First-principles data

We ran r2SCAN on a (110)-oriented intermetallic MgZr2Pt surface (space group P4mm) (4.7 Å film) and found that its ⟨d_NN⟩ is 2.751 angstrom, its extent of the slab's atomic coordinates along the surface normal is 2.405 angstrom and its smallest interatomic separation is 2.615 angstrom. When a (11-20)-oriented intermetallic SrMgNiGa surface (space group R3m) (8.5 Å film) is calculated with r2SCAN, the ⟨d_NN⟩ is 2.602 angstrom, the extent of the slab's atomic coordinates along the surface normal is 6.779 angstrom and the smallest interatomic separation is 2.341 angstrom. We ran r2SCAN on the (001) facet of Ta2MoO6 (tantalum molybdenum oxide) (space group P4_2/mnm) (8.5 Å film) and found that its ⟨d_NN⟩ is 1.961 angstrom, its extent of the slab's atomic coordinates along the surface normal is 7.198 angstrom and its smallest interatomic separation is 1.914 angstrom. We ran HSE06 on the (010) surface of In3Ga2As4Sb (space group Cm) (6.4 Å film) and found that its ⟨d_NN⟩ is 2.532 angstrom, its extent of the slab's atomic coordinates along the surface normal is 4.927 angstrom and its smallest interatomic separation is 2.423 angstrom. When the (100) facet of La2Sb (lanthanum antimonide) (space group I4/mmm) (4.6 Å film) is calculated with r2SCAN, the ⟨d_NN⟩ is 3.228 angstrom, the extent of the slab's atomic coordinates along the surface normal is 3.370 angstrom and the smallest interatomic separation is 3.187 angstrom. When a (010)-oriented ordered BaSn0.5Ge0.5 surface (space group Amm2) (5.2 Å film) is calculated with r2SCAN, the ⟨d_NN⟩ is 3.062 angstrom, the extent of the slab's atomic coordinates along the surface normal is 4.367 angstrom and the smallest interatomic separation is 2.821 angstrom. When a (110) film of MgAgBi (about 12 Å thick, with Au for the outermost Ag) is calculated with PBEsol, the ⟨d_NN⟩ is 2.782 angstrom, the z_max − z_min of the atomic positions is 9.931 angstrom and the separation between a replacement atom and the closest atom in the rest of the thin film is 2.613 angstrom. When a (110)-oriented intermetallic TiMnRuAl surface (space group F-43m) (4.2 Å film) is calculated with PBEsol (remark: doubtful), the ⟨d_NN⟩ is 2.453 angstrom, the extent of the slab's atomic coordinates along the surface normal is 2.510 angstrom and the smallest interatomic separation is 2.413 angstrom. When a thin (100)-oriented layer of intermetallic Pt2AgZn2 (about 7 Å thick (on the ordered crystal's own axes), with Rh for the outermost Pt) is calculated with PBEsol, the ⟨d_NN⟩ is 2.581 angstrom, the z_max − z_min of the atomic positions is 6.087 angstrom and the separation between a replacement atom and the closest atom in the rest of the thin film is 2.526 angstrom. When a (110)-oriented intermetallic Pt3Ag7 surface (space group Pmm2) (4.6 Å film) is calculated with r2SCAN, the ⟨d_NN⟩ is 2.753 angstrom, the extent of the slab's atomic coordinates along the surface normal is 2.673 angstrom and the smallest interatomic separation is 2.602 angstrom. When a (100)-oriented intermetallic SrAu5Zn surface (space group I-4m2) (10.7 Å film) is calculated with r2SCAN, the ⟨d_NN⟩ is 2.791 angstrom, the extent of the slab's atomic coordinates along the surface normal is 9.758 angstrom and the smallest interatomic separation is 2.624 angstrom. We ran r2SCAN on a (110)-oriented intermetallic Mo3Cr4 surface (space group I4/mmm) (6.3 Å film) and found that its ⟨d_NN⟩ is 2.450 angstrom, its extent of the slab's atomic coordinates along the surface normal is 4.296 angstrom and its smallest interatomic separation is 2.360 angstrom. When the (110) facet of GaSn2Sb (gallium tin antimonide) (space group I-42d) (11.2 Å film) is calculated with r2SCAN, the ⟨d_NN⟩ is 2.705 angstrom, the extent of the slab's atomic coordinates along the surface normal is 9.916 angstrom and the smallest interatomic separation is 2.629 angstrom. When the (001) surface of Ca2PN3 (space group Cmce) (11.2 Å film) is calculated with HSE06, the ⟨d_NN⟩ is 1.876 angstrom, the extent of the slab's atomic coordinates along the surface normal is 10.09 angstrom and the smallest interatomic separation is 1.592 angstrom. When a (100)-oriented intermetallic WMnNi2 surface (space group I4/mmm) (3.5 Å film) is calculated with PBEsol, the ⟨d_NN⟩ is 2.435 angstrom, the extent of the slab's atomic coordinates along the surface normal is 2.296 angstrom and the smallest interatomic separation is 2.382 angstrom. We ran HSE06 on the (10-10) facet of Rb2NaIrBr6 (rubidium sodium iridium bromide) (space group P-3m1) (6.4 Å film) and found that its ⟨d_NN⟩ is 2.742 angstrom, its extent of the slab's atomic coordinates along the surface normal is 4.073 angstrom and its smallest interatomic separation is 2.508 angstrom. When a (10-10)-oriented intermetallic Sr2RhGa6 surface (space group P-3m1) (10.4 Å film) is calculated with PBEsol, the ⟨d_NN⟩ is 2.685 angstrom, the extent of the slab's atomic coordinates along the surface normal is 9.043 angstrom and the smallest interatomic separation is 2.512 angstrom. When a (101)-oriented intermetallic CaPt2GaSn surface (space group P4/nmm) (7.9 Å film) is calculated with r2SCAN, the ⟨d_NN⟩ is 2.605 angstrom, the extent of the slab's atomic coordinates along the surface normal is 7.253 angstrom and the smallest interatomic separation is 2.454 angstrom. We ran PBEsol on a (11-20) film of CdInSbSe (about 9 Å thick (on the ordered crystal's own axes), with P for the outermost Sb) and found that its ⟨d_NN⟩ is 2.597 angstrom, its z_max − z_min of the atomic positions is 7.013 angstrom and its separation between a replacement atom and the closest atom in the rest of the thin film is 2.514 angstrom. When a (100)-oriented beta-silver gallium oxide surface (13.6 Å film) is calculated with r2SCAN, the ⟨d_NN⟩ is 1.924 angstrom, the extent of the slab's atomic coordinates along the surface normal is 12.52 angstrom and the smallest interatomic separation is 1.776 angstrom. When a (110)-oriented intermetallic Mg4La2PtAg surface (space group Amm2) (5.8 Å film) is calculated with r2SCAN, the ⟨d_NN⟩ is 2.781 angstrom, the extent of the slab's atomic coordinates along the surface normal is 5.614 angstrom and the smallest interatomic separation is 2.581 angstrom. When the (010) facet of La2ScInO6 (lanthanum scandium indium oxide) (space group P2_1/c) (11.3 Å film) is calculated with PBEsol, the ⟨d_NN⟩ is 2.137 angstrom, the extent of the slab's atomic coordinates along the surface normal is 10.19 angstrom and the smallest interatomic separation is 1.967 angstrom. When the (110) facet of HfAlC2 (hafnium aluminum carbide) (space group P4/mmm) (6.8 Å film) is calculated with r2SCAN, the ⟨d_NN⟩ is 2.175 angstrom, the extent of the slab's atomic coordinates along the surface normal is 4.554 angstrom and the smallest interatomic separation is 2.034 angstrom. When a (001)-oriented aluminum surface (space group P4_132) (6.9 Å film) is calculated with r2SCAN, the ⟨d_NN⟩ is 2.700 angstrom, the extent of the slab's atomic coordinates along the surface normal is 6.083 angstrom and the smallest interatomic separation is 2.617 angstrom. When a (010)-oriented intermetallic SrCaAuZn surface (space group Amm2) (4.3 Å film) is calculated with r2SCAN, the ⟨d_NN⟩ is 2.828 angstrom, the extent of the slab's atomic coordinates along the surface normal is 3.430 angstrom and the smallest interatomic separation is 2.596 angstrom. When a (101)-oriented intermetallic TaV2Mn3 surface (space group P4/mmm) (8.3 Å film) is calculated with r2SCAN, the ⟨d_NN⟩ is 2.386 angstrom, the extent of the slab's atomic coordinates along the surface normal is 6.960 angstrom and the smallest interatomic separation is 2.246 angstrom. We ran r2SCAN on a (10-10)-oriented intermetallic CaCuIn surface (space group P-62m) (19.1 Å film) and found that its ⟨d_NN⟩ is 2.838 angstrom, its extent of the slab's atomic coordinates along the surface normal is 17.93 angstrom and its smallest interatomic separation is 2.699 angstrom. When a (110)-oriented intermetallic MgLa3Al2 surface (space group P4/mmm) (5.3 Å film) is calculated with r2SCAN, the ⟨d_NN⟩ is 3.180 angstrom, the extent of the slab's atomic coordinates along the surface normal is 3.608 angstrom and the smallest interatomic separation is 3.139 angstrom. When a (100)-oriented intermetallic VMo surface (space group Pmmn) (9.2 Å film) is calculated with r2SCAN, the ⟨d_NN⟩ is 2.487 angstrom, the extent of the slab's atomic coordinates along the surface normal is 7.707 angstrom and the smallest interatomic separation is 2.336 angstrom. When a (001)-oriented intermetallic Ti3ZnAl surface (space group Cmcm) (7.8 Å film) is calculated with r2SCAN, the ⟨d_NN⟩ is 2.725 angstrom, the extent of the slab's atomic coordinates along the surface normal is 5.856 angstrom and the smallest interatomic separation is 2.680 angstrom. We ran HSE06 on a (110)-oriented ordered Ga0.2Al0.8N surface (space group I4/m) (4.6 Å film) and found that its ⟨d_NN⟩ is 1.899 angstrom, its extent of the slab's atomic coordinates along the surface normal is 3.736 angstrom and its smallest interatomic separation is 1.831 angstrom. We ran r2SCAN on the (100) facet of CdSn4Se5 (cadmium tin selenide) (space group I4/mmm) (8.4 Å film) and found that its ⟨d_NN⟩ is 2.745 angstrom, its extent of the slab's atomic coordinates along the surface normal is 8.626 angstrom and its smallest interatomic separation is 2.618 angstrom.